HSE06 run on FePdS2 [P-6m2], at 16 GPa finished: density of states within about 0.2 eV of the Fermi level = 0.280 states/eV per atom
HSE06 run on intermetallic Mg2PdAl [P4/mmm, #123] finished: density of states within about 0.2 eV of the Fermi level = 0.285 states/eV per atom, mean Fermi velocity = 11.14 10⁵ m/s
SCAN run on intermetallic VPdAu [Pmmm, #47], uniaxially strained by +2% along [001], zero transverse strain finished: density of states within about 0.2 eV of the Fermi level = 0.706 states/eV per atom
vdW-DF-cx run on O2BrF [Cc, #9], at a pressure of 3 GPa finished: volume = 13.3 Å³ per atom